Relaxed structures from a DFT study of Si on Ga's site at the As core of the perfect 60° dislocation in GaAs (F-43m)

They can include metastable forms and reference structures, such as a clean host or a free molecule. Learned potentials proposed many of the starting structures, and made any amorphous part.

The defect in the dipole's cell (As288Ga287Si, charge +1), relaxed in r2SCAN:
576
Lattice="18.9511 -19.7375 -0.8986 22.6495 19.7375 0.508 0 0 16.0337" pbc="T T T"
As 24.826 -0.433 -0.229
As 23.016 -3.708 0.011
Ga 18.337 -2.862 0.023
Ga 25.324 -2.869 0.014
Ga 23.185 -6.171 0.141
As 16.066 -3.745 0.141
As 20.645 -16.857 0.21
Ga 23.023 -16.023 0.207
As 23.189 -13.556 0.236
As 25.607 -10.274 0.23
Ga 20.93 -9.454 0.223
As 20.877 -6.992 0.162
As 27.959 -6.921 0.205
Ga 16.261 -6.215 0.247
As 30.337 -3.436 0.188
Ga 16.125 -16.039 0.269
As 16.277 -13.583 0.327
Ga 25.552 -12.764 0.251
Ga 18.58 -12.743 0.265
As 18.625 -10.285 0.266
Ga 27.954 -9.441 0.27
Ga 30.301 -5.993 0.272
Ga 14.069 -9.499 0.383
As 14.009 -7.073 0.379
Ga 11.659 -3.009 0.382
As 11.136 -0.641 0.404
As 11.784 -10.292 0.51
Ga 32.879 -2.74 0.494
Ga 9.477 -6.372 0.617
As 7.166 -7.048 0.726
As 40.428 -0.437 0.664
As 33.504 -0.318 0.738
Ga 35.916 0.443 0.694
As 9.496 -3.988 0.758
As 36.463 2.867 0.838
Ga 5.171 -2.857 0.876
Ga 1.198 0.444 1.048
Ga 32.14 3.968 1.008
Ga 34.445 7.038 0.961
As 5.703 -0.438 1.077
Ga 8.118 0.336 1.075
As 8.815 2.744 1.139
As 29.904 3.11 1.145
As 32.132 6.357 1.06
As 11.314 5.995 1.249
Ga 27.565 7.076 1.24
Ga 29.818 10.28 1.164
Ga 11.348 3.443 1.261
Ga 13.65 6.919 1.327
As 13.657 9.44 1.275
As 27.526 9.497 1.258
Ga 16.003 10.268 1.349
Ga 25.332 13.587 1.34
Ga 25.45 3.744 1.412
As 18.399 6.135 1.408
As 25.317 6.189 1.353
Ga 20.708 6.973 1.404
As 20.668 9.436 1.377
Ga 22.973 10.277 1.351
As 23.028 12.735 1.381
As 16.064 12.757 1.354
Ga 18.425 13.555 1.397
As 25.505 16.04 1.42
As 16.238 2.799 1.464
As 23.214 2.861 1.505
Ga 18.547 3.666 1.491
As 18.623 16.019 1.458
Ga 20.998 16.863 1.466
As 14.472 -0.637 1.567
Ga 16.696 0.354 1.686
Ga 23.627 0.424 1.733
As 21.369 -0.438 1.752
As 28.276 -0.358 1.773
As 19.528 -3.718 2.025
Ga 21.806 -2.876 1.986
As 26.604 -3.657 2.063
Si 14.921 -2.945 2.084
Ga 28.951 -2.771 2.121
Ga 30.272 0.903 2.067
Ga 19.537 -16.022 2.223
Ga 22.039 -12.734 2.241
As 22.094 -10.267 2.229
Ga 24.425 -9.453 2.224
As 17.433 -7.024 2.231
As 24.39 -6.976 2.161
Ga 19.71 -6.175 2.16
Ga 26.719 -6.137 2.185
As 17.202 -16.884 2.26
As 19.71 -13.562 2.263
Ga 15.183 -12.737 2.346
As 29.119 -10.321 2.292
Ga 17.487 -9.476 2.278
As 31.477 -6.889 2.307
As 15.201 -10.3 2.374
Ga 12.891 -6.29 2.406
As 12.791 -3.846 2.374
Ga 10.648 -9.517 2.538
Ga 33.855 -6.124 2.454
As 34.016 -3.639 2.505
As 10.623 -7.112 2.595
Ga 36.454 -2.864 2.569
As 36.972 -0.433 2.687
Ga 39.354 0.42 2.678
Ga 6.075 -6.208 2.754
Ga 8.461 -3.092 2.793
Ga 32.574 0.73 2.786
As 6.162 -3.776 2.854
Ga 35.465 3.786 2.863
As 35.541 6.209 2.944
As 2.27 -0.413 3.047
As 33.174 3.085 2.981
As 9.042 -0.726 3.1
Ga 4.645 0.441 3.079
As 5.202 2.867 3.108
Ga 7.648 3.623 3.139
Ga 31.001 7.119 3.088
As 30.972 9.523 3.146
Ga 28.765 3.907 3.166
As 7.758 6.113 3.161
As 28.722 6.315 3.227
Ga 10.138 6.886 3.232
As 12.68 2.68 3.293
As 24.115 9.456 3.348
Ga 12.488 10.317 3.258
Ga 26.396 10.306 3.278
As 26.428 12.742 3.328
Ga 13.159 0.206 3.447
As 26.601 2.915 3.423
Ga 14.99 3.63 3.424
As 14.879 6.114 3.353
As 21.885 6.16 3.413
Ga 17.207 6.962 3.398
Ga 24.164 7.008 3.361
As 17.18 9.439 3.361
Ga 19.51 10.261 3.38
As 19.573 12.727 3.398
Ga 21.902 13.563 3.394
Ga 24.434 16.89 3.44
As 19.769 2.859 3.522
Ga 22.044 3.706 3.492
As 22.099 16.021 3.46
As 17.916 -0.434 3.738
Ga 20.179 0.42 3.719
Ga 27.048 0.5 3.725
As 24.826 -0.431 3.781
As 23.016 -3.707 4.021
Ga 18.342 -2.86 3.987
Ga 25.324 -2.868 4.023
Ga 23.185 -6.171 4.149
As 16.076 -3.734 4.055
As 20.645 -16.858 4.22
Ga 23.023 -16.023 4.216
As 23.189 -13.556 4.245
As 25.607 -10.274 4.239
Ga 20.93 -9.454 4.231
As 20.878 -6.991 4.173
As 27.959 -6.921 4.214
Ga 16.258 -6.214 4.213
As 30.337 -3.436 4.197
Ga 16.125 -16.039 4.278
As 16.278 -13.583 4.336
Ga 25.552 -12.764 4.26
Ga 18.581 -12.744 4.276
As 18.626 -10.286 4.279
Ga 27.954 -9.441 4.277
Ga 30.301 -5.993 4.28
Ga 14.07 -9.494 4.394
As 14.009 -7.066 4.403
Ga 11.654 -3.004 4.44
As 11.133 -0.642 4.396
As 11.785 -10.29 4.52
Ga 32.879 -2.74 4.503
Ga 9.477 -6.375 4.63
As 7.165 -7.049 4.732
As 9.485 -3.992 4.743
As 40.428 -0.437 4.673
As 33.504 -0.318 4.746
Ga 35.916 0.443 4.702
As 36.463 2.867 4.847
Ga 5.172 -2.856 4.885
Ga 32.14 3.969 5.017
Ga 34.445 7.04 4.969
As 5.706 -0.438 5.084
Ga 8.124 0.334 5.082
Ga 1.198 0.444 5.058
As 8.82 2.742 5.145
As 32.133 6.358 5.069
As 29.904 3.11 5.153
Ga 27.565 7.076 5.249
Ga 29.817 10.28 5.172
Ga 11.358 3.435 5.263
As 11.317 5.991 5.252
Ga 13.651 6.919 5.333
As 13.658 9.441 5.282
As 27.525 9.496 5.265
Ga 25.333 13.589 5.349
Ga 25.448 3.744 5.421
As 18.408 6.154 5.417
As 25.316 6.189 5.361
Ga 20.715 6.984 5.412
As 20.672 9.444 5.385
Ga 16.003 10.268 5.356
Ga 22.976 10.282 5.36
As 23.03 12.738 5.389
As 16.065 12.757 5.362
Ga 18.426 13.555 5.405
As 25.506 16.042 5.428
As 16.258 2.84 5.474
As 23.213 2.861 5.513
Ga 18.562 3.691 5.502
As 18.623 16.019 5.467
Ga 20.998 16.863 5.475
As 14.452 -0.526 5.57
Ga 16.685 0.399 5.692
Ga 23.627 0.424 5.743
As 21.369 -0.436 5.763
As 28.276 -0.358 5.782
As 19.499 -3.713 6.024
Ga 21.785 -2.878 5.987
As 26.603 -3.656 6.072
Ga 14.912 -2.904 6.085
Ga 28.95 -2.771 6.13
Ga 30.272 0.903 6.075
Ga 19.537 -16.022 6.233
As 22.093 -10.266 6.239
Ga 24.424 -9.452 6.233
As 17.416 -6.998 6.23
As 24.389 -6.975 6.17
Ga 19.699 -6.168 6.164
Ga 26.717 -6.137 6.194
As 17.202 -16.884 6.269
As 19.71 -13.562 6.273
Ga 22.039 -12.732 6.25
As 29.119 -10.321 6.299
Ga 17.48 -9.453 6.28
As 31.477 -6.889 6.315
Ga 15.183 -12.733 6.354
As 15.201 -10.296 6.384
Ga 12.866 -6.272 6.426
As 12.749 -3.858 6.411
Ga 10.639 -9.526 6.549
Ga 33.855 -6.124 6.462
As 34.016 -3.639 6.514
As 10.612 -7.126 6.608
Ga 36.454 -2.864 6.578
As 36.972 -0.433 6.695
Ga 39.355 0.42 6.687
Ga 6.077 -6.207 6.762
Ga 8.471 -3.094 6.797
Ga 32.574 0.731 6.794
As 6.168 -3.775 6.859
Ga 35.465 3.788 6.871
As 33.174 3.086 6.989
As 35.541 6.211 6.952
As 9.048 -0.725 7.106
As 2.272 -0.413 7.056
Ga 4.648 0.44 7.088
As 5.204 2.866 7.116
Ga 7.65 3.623 7.145
Ga 30.997 7.114 7.097
Ga 28.763 3.904 7.175
As 7.759 6.113 7.169
As 28.719 6.311 7.235
Ga 10.139 6.886 7.236
As 30.965 9.516 7.154
As 12.669 2.712 7.314
Ga 12.488 10.317 7.265
Ga 26.397 10.307 7.286
As 26.429 12.743 7.335
Ga 13.14 0.249 7.445
As 26.599 2.913 7.431
Ga 14.99 3.642 7.433
As 14.88 6.125 7.363
As 21.886 6.162 7.421
Ga 17.209 6.969 7.407
Ga 24.165 7.009 7.37
As 17.182 9.444 7.37
As 24.116 9.457 7.356
Ga 19.511 10.264 7.389
As 19.574 12.729 7.407
Ga 21.903 13.564 7.403
Ga 24.435 16.891 7.449
As 19.77 2.862 7.531
Ga 22.045 3.707 7.502
As 22.1 16.023 7.469
As 17.905 -0.438 7.737
Ga 20.166 0.419 7.726
Ga 27.046 0.498 7.734
As 24.825 -0.432 7.79
As 23.005 -3.706 8.024
Ga 18.337 -2.871 8.017
Ga 25.316 -2.869 8.029
As 16.102 -3.748 8.093
As 20.646 -16.857 8.229
Ga 23.024 -16.023 8.224
As 25.606 -10.273 8.247
Ga 20.926 -9.449 8.239
As 20.87 -6.986 8.179
As 27.958 -6.921 8.222
Ga 16.264 -6.19 8.24
Ga 23.179 -6.169 8.156
As 30.336 -3.437 8.206
Ga 16.125 -16.037 8.286
As 16.277 -13.581 8.344
As 23.189 -13.556 8.254
Ga 25.552 -12.764 8.267
Ga 18.578 -12.735 8.282
As 18.62 -10.276 8.282
Ga 27.953 -9.44 8.284
Ga 30.301 -5.993 8.288
Ga 14.068 -9.485 8.403
As 14.013 -7.061 8.407
Ga 11.639 -3.013 8.436
As 11.137 -0.641 8.405
As 11.786 -10.291 8.529
Ga 32.879 -2.74 8.511
Ga 9.472 -6.371 8.64
As 7.162 -7.051 8.742
As 40.43 -0.436 8.682
Ga 35.916 0.444 8.711
As 9.471 -3.988 8.763
As 33.504 -0.318 8.755
Ga 5.176 -2.856 8.89
As 36.463 2.868 8.855
Ga 32.139 3.968 9.025
Ga 34.445 7.04 8.978
As 5.711 -0.439 9.092
Ga 8.133 0.334 9.089
Ga 1.2 0.444 9.068
As 32.132 6.357 9.078
As 8.821 2.746 9.154
As 29.904 3.108 9.161
Ga 29.814 10.279 9.181
Ga 11.35 3.46 9.274
As 11.314 6.006 9.264
Ga 13.652 6.926 9.342
Ga 27.564 7.075 9.257
As 13.658 9.446 9.291
As 27.523 9.495 9.274
Ga 25.449 3.744 9.43
As 18.408 6.155 9.425
As 25.316 6.188 9.37
Ga 20.715 6.985 9.42
As 20.672 9.445 9.393
Ga 16.004 10.272 9.366
Ga 22.977 10.282 9.368
As 23.031 12.738 9.397
As 16.066 12.759 9.371
Ga 18.427 13.556 9.414
Ga 25.335 13.589 9.357
As 25.509 16.042 9.436
As 16.256 2.841 9.479
As 23.213 2.862 9.522
Ga 18.559 3.692 9.509
As 18.625 16.02 9.476
Ga 21.001 16.863 9.484
As 14.451 -0.538 9.557
Ga 16.677 0.397 9.689
As 21.365 -0.438 9.769
As 28.275 -0.358 9.79
Ga 23.623 0.424 9.751
As 19.516 -3.712 10.043
Ga 21.794 -2.878 10.004
As 26.597 -3.657 10.079
Ga 14.93 -2.921 10.09
Ga 28.946 -2.772 10.137
Ga 30.271 0.901 10.084
Ga 19.536 -16.017 10.24
As 22.09 -10.263 10.246
Ga 24.422 -9.451 10.241
As 17.418 -7.006 10.246
As 24.385 -6.974 10.177
Ga 19.697 -6.167 10.177
Ga 26.715 -6.137 10.202
As 17.202 -16.883 10.276
As 19.708 -13.556 10.28
Ga 22.038 -12.73 10.258
As 29.118 -10.316 10.309
Ga 17.481 -9.455 10.294
As 31.477 -6.888 10.324
Ga 15.182 -12.732 10.362
As 15.2 -10.296 10.391
Ga 12.867 -6.269 10.426
As 12.753 -3.855 10.409
Ga 33.856 -6.123 10.471
As 34.017 -3.638 10.522
Ga 10.638 -9.525 10.555
As 10.613 -7.125 10.614
Ga 36.454 -2.863 10.586
As 36.972 -0.432 10.704
Ga 39.355 0.42 10.695
Ga 6.074 -6.208 10.771
Ga 8.46 -3.092 10.81
Ga 32.574 0.73 10.803
As 6.16 -3.776 10.872
Ga 35.465 3.787 10.879
As 33.174 3.086 10.998
As 35.541 6.21 10.96
As 9.05 -0.724 11.119
As 2.275 -0.414 11.065
Ga 4.652 0.438 11.096
As 5.204 2.866 11.124
Ga 30.997 7.113 11.105
Ga 7.648 3.623 11.152
Ga 28.763 3.903 11.183
As 7.758 6.114 11.177
As 28.719 6.31 11.244
Ga 10.135 6.895 11.246
As 30.965 9.515 11.163
As 12.665 2.717 11.316
Ga 12.488 10.319 11.275
Ga 26.395 10.306 11.295
As 26.427 12.742 11.345
Ga 13.131 0.252 11.415
As 26.599 2.913 11.44
Ga 14.988 3.643 11.436
As 14.88 6.126 11.371
As 21.885 6.161 11.429
Ga 17.209 6.969 11.415
Ga 24.164 7.008 11.378
As 17.182 9.444 11.379
As 24.115 9.456 11.365
Ga 19.512 10.264 11.398
As 19.575 12.729 11.415
Ga 21.905 13.564 11.412
As 19.769 2.861 11.538
Ga 22.044 3.706 11.51
As 22.104 16.023 11.478
Ga 24.44 16.89 11.458
As 17.9 -0.44 11.74
Ga 20.162 0.417 11.731
Ga 27.045 0.497 11.742
As 24.824 -0.433 11.797
As 23.005 -3.706 12.042
Ga 18.336 -2.872 12.026
Ga 25.316 -2.87 12.042
As 16.1 -3.748 12.126
As 20.645 -16.857 12.235
Ga 23.023 -16.022 12.231
Ga 20.926 -9.449 12.249
As 20.87 -6.987 12.19
As 27.957 -6.921 12.23
Ga 23.179 -6.169 12.167
As 30.336 -3.436 12.213
Ga 16.125 -16.037 12.294
As 23.188 -13.555 12.26
Ga 25.552 -12.764 12.275
Ga 18.578 -12.735 12.293
As 18.62 -10.275 12.296
As 25.606 -10.273 12.255
Ga 27.953 -9.44 12.295
Ga 16.264 -6.19 12.251
Ga 30.3 -5.993 12.297
As 16.277 -13.582 12.351
Ga 14.068 -9.486 12.409
As 14.013 -7.062 12.41
Ga 11.641 -3.017 12.424
As 11.146 -0.641 12.41
As 11.785 -10.291 12.535
Ga 32.879 -2.74 12.519
Ga 9.473 -6.371 12.644
As 40.429 -0.437 12.69
Ga 35.915 0.444 12.719
As 7.162 -7.051 12.75
As 9.473 -3.987 12.771
As 33.504 -0.318 12.763
Ga 5.178 -2.857 12.906
As 36.463 2.868 12.864
Ga 32.14 3.968 13.033
Ga 34.445 7.039 12.986
As 5.714 -0.439 13.103
Ga 8.136 0.336 13.099
Ga 1.199 0.444 13.073
As 32.132 6.357 13.086
As 8.818 2.748 13.163
As 29.904 3.109 13.17
Ga 29.814 10.279 13.189
Ga 11.344 3.465 13.274
As 11.312 6.009 13.271
Ga 27.563 7.074 13.266
As 13.658 9.443 13.301
As 27.523 9.495 13.283
Ga 25.447 3.742 13.438
As 18.407 6.153 13.433
As 25.315 6.187 13.379
Ga 13.652 6.922 13.352
Ga 20.714 6.983 13.429
As 20.672 9.443 13.402
Ga 16.004 10.27 13.375
Ga 22.976 10.281 13.377
As 23.031 12.738 13.406
As 16.065 12.758 13.38
Ga 18.427 13.555 13.423
Ga 25.334 13.589 13.366
As 25.511 16.041 13.448
As 14.452 -0.536 13.55
As 16.255 2.84 13.485
As 23.212 2.859 13.53
Ga 18.56 3.69 13.516
As 18.624 16.02 13.484
Ga 21 16.863 13.491
Ga 16.682 0.4 13.693
As 21.365 -0.44 13.775
As 28.275 -0.358 13.798
Ga 23.623 0.422 13.758
Ga 21.784 -2.88 14.02
As 19.498 -3.715 14.063
As 26.604 -3.657 14.087
Ga 14.909 -2.91 14.099
Ga 28.95 -2.771 14.146
Ga 30.271 0.902 14.092
Ga 19.537 -16.021 14.247
Ga 24.424 -9.452 14.249
As 24.389 -6.976 14.185
Ga 19.699 -6.169 14.188
Ga 26.717 -6.137 14.211
As 17.202 -16.883 14.285
As 19.71 -13.562 14.287
Ga 22.039 -12.732 14.266
As 22.093 -10.266 14.253
As 29.118 -10.32 14.318
Ga 17.479 -9.452 14.308
As 17.415 -6.996 14.262
As 31.477 -6.889 14.332
Ga 15.183 -12.735 14.37
As 15.2 -10.298 14.397
Ga 12.867 -6.278 14.427
As 12.746 -3.863 14.405
Ga 33.855 -6.124 14.479
As 34.016 -3.639 14.53
Ga 10.639 -9.527 14.562
As 10.612 -7.127 14.62
Ga 36.454 -2.864 14.594
As 36.972 -0.433 14.712
Ga 39.354 0.42 14.703
Ga 6.077 -6.208 14.779
Ga 8.476 -3.097 14.826
Ga 32.573 0.73 14.811
As 6.172 -3.777 14.885
Ga 35.465 3.787 14.888
As 33.174 3.086 15.006
As 35.541 6.21 14.969
As 9.047 -0.725 15.134
As 2.272 -0.413 15.072
Ga 4.647 0.44 15.101
As 5.202 2.867 15.132
Ga 30.997 7.113 15.113
Ga 7.647 3.624 15.162
Ga 28.763 3.904 15.191
As 7.757 6.114 15.186
As 30.965 9.515 15.171
Ga 13.063 0.247 15.347
As 12.658 2.718 15.317
As 28.719 6.311 15.252
Ga 10.136 6.889 15.258
Ga 12.488 10.317 15.284
Ga 26.396 10.306 15.304
As 26.6 2.913 15.448
Ga 14.989 3.63 15.445
As 14.878 6.115 15.381
As 21.884 6.158 15.438
Ga 17.206 6.962 15.424
Ga 24.163 7.006 15.387
As 17.18 9.439 15.388
As 24.115 9.455 15.373
Ga 19.51 10.261 15.406
As 19.573 12.727 15.424
As 26.429 12.742 15.354
Ga 21.902 13.563 15.42
As 19.767 2.855 15.546
Ga 22.043 3.704 15.519
As 22.1 16.022 15.486
Ga 24.435 16.89 15.465
As 17.905 -0.442 15.746
Ga 20.17 0.414 15.739
Ga 27.047 0.498 15.75
